| crystal | case | method | remark | result |
|---|---|---|---|---|
| fluorinated w-ZnO(10-10), 11.9 F nm⁻² | Mo atom (bonded to 2 O and 2 Cl, and to O and F of the surface) of intact adsorbed MoO2Cl2, areal coverage of 0.75 per square nanometer | r²SCAN+rVV10 | the surface is metastable, as it has a lower form; partly dissociated, with a bond stretched by over 18%; at best metastable, as a reacted form is lower; a bond of the surface opens | min. Mo-O bond distance 1.72 Å; d_max(Mo–O) 1.74 Å; min. Mo-Cl bond distance 2.27 Å; d_max(Mo–Cl) 2.85 Å; Mo(adsorbate)-O(surface) bond distance 1.91 Å; Mo(adsorbate)-F(surface) bond distance 2.11 Å |
| Mo(110)-(2×1) with 0.5 ML of O in threefold hollow sites | surface Mo atom (bonded to 2 O and 10 Mo, and to Co of the adsorbate; 1.0 Å below the adsorbate-free surface's top heavy atom) beside reacted dicobalt hexacarbonyl tert-butylacetylene (rearranged), areal coverage of 0.55 per square nanometer | r²SCAN+rVV10 | other products may be lower | min. Mo-O bond distance 2.06 Å; d_max(Mo–O) 2.09 Å; smallest bond length d(Mo–Mo) 2.59 Å; maximum Mo–Mo bond length 3.21 Å; r(Mo_surf–Co_ads) 2.98 Å |